| formula | space group | system | experiment | method | result |
|---|---|---|---|---|---|
| RbBeAs | P-6m2, #187 | - | - | revPBE0 | calculated smallest direct gap 2.357 eV |
| Te<sub>2</sub>Se | R3m, #160 | -2% biaxial strain in the (0001) plane | - | rev-vdW-DF2 | energy relative to the unstrained cell 5.733 meV/atom; mean in-plane stress, positive in tension -1.526 GPa |
| CaWO<sub>4</sub> | P2/c, #13 | - | CaWO4 (I41/a): formation enthalpy = -1645.2 kJ/mol (single crystal, 298 K) | HSE06 | formation energy -2.6 eV per atom |
| LiTiPdAl | F-43m | - | - | BEEF-vdW | bulk modulus 112 GPa |
| MgTlCl<sub>3</sub> | Pm-3m, #221 | - | - | LDA (VWN) | calculated band gap 3.9 eV |
| Mo<sub>5</sub>S<sub>6</sub>Se<sub>4</sub> | Cm, #8 | - | - | r2SCAN+D3(BJ) | lattice constant a 12.79 Å; lattice constant b 3.224 Å; lattice constant c 14.45 Å; density 5.769 g/cm³; mean distance to the nearest neighbour 2.429 Å; β of the conventional cell 107.4 ° |
| Zn<sub>2</sub>Si | Fm-3m, #225 | - | - | PET-MAD-S 1.6 (machine-learned potential) | formation energy 0.1 eV per atom |
| Hf<sub>2</sub>InN | P6<sub>3</sub>/mmc, #194 | - | - | HSE06 | lowest optical phonon at the zone centre (negative if imaginary) 51.28 cm⁻¹ |
| Al<sub>8</sub>Ge | I4/mmm, #139 | - | - | PBEsol | volume 16 Å³ per atom |
| SnGe3 | Imm2 | - | - | r²SCAN | volume 26 Å³ per atom |
| CaRh4P3 | P4/mmm | - | - | PBEsol+DMFT | largest lasting moment of a d shell in the paramagnet 0.033 μB; largest instantaneous moment of a d shell 1.189 μB; mass enhancement of the quasiparticles 1.089 |
| Au3AgZn4 | R-3m | +3.38% shear strain between [0001] and [11-20] | - | HSE03 | calculated band gap 0.0 eV |
| CsAcSe<sub>2</sub> | P6<sub>3</sub>/mmc, #194 | on the lattice of CsAcS2 | - | r²SCAN | mean distance to the nearest neighbour 3.187 Å; mean distance from the Se site to its 3 nearest neighbours 3.077 Å |
| Zn<sub>5</sub>S<sub>3</sub>Te<sub>2</sub> | C2, #5 | -1.5% uniaxial strain along [010] | - | PET-OMat-S (machine-learned potential) | lowest optical phonon at the zone centre (negative if imaginary) 70.40 cm⁻¹ |
| Zr<sub>3</sub>Ti<sub>3</sub>Ge<sub>2</sub>As | P-62m, #189 | - | - | LDA | calculated band gap 0.0 eV |
| KSnS3 | P-1 | -3% biaxial strain in the (001) plane | - | r²SCAN | longest distance from S to its first shell of neighbours 2.560 Å; strain normal to the (001) plane 3.147 % |